Computed values

Within hybrid DFT (HSE06), intermetallic MgZr₂In (Cmmm) is found to have a calculated band gap of 0.00 eV.
Within WC, intermetallic LiAu₂Sn (Fm3̄m) is found to have a calculated band gap of 0.00 eV.
CH₂P₄ (P1) was studied in HSE06+D3(BJ), where its calculated band gap equals 1.47 eV.
Within hybrid DFT (HSE06), K₃NbSeTe₃ (R3m) is found to have a calculated band gap of 1.73 eV.